First-principles data

HSE06 run on tin selenide in P2_1/m, uniaxial strain ε = -3% along [100] finished: theoretical Eg^dir = 0.784 eV, hole effective mass mh* harmonically averaged over directions = 0.114 mₑ [lab value: unstrained SnSe (Pnma): smallest direct gap = 1.3 eV; unstrained SnSe (orthorhombic, distorted NaCl, Pnma): hole mass = 0.15 m_e]
CAM-B3LYP run on NaMg2AlSeS3 in Cm, biaxially strained by +2% in the (010) plane finished: theoretical Eg^dir = 6.917 eV